Simulation summary

compound	symmetry	system	theory	remark	mean size of an atom's magnetic moment [μB]	largest size of an atom's magnetic moment [μB]
Co$_{2}$Si	Pnma, orthorhombic	silicon atoms randomly occupying cobalt lattice sites, 6.2 per 100 lattice sites, or 9% of the Co sites, begun with parallel moments	LDA on PBEsol geometries	any ferromagnetism of this host is weak, and may not be real	0.04	0.26
Co	P6$_{3}$/mmc, hexagonal	randomly distributed N interstitials, 12.0 per 100 lattice sites, begun with parallel moments	r²SCAN on PBEsol geometries	this functional tends to overestimate metals' moments	1.49	1.99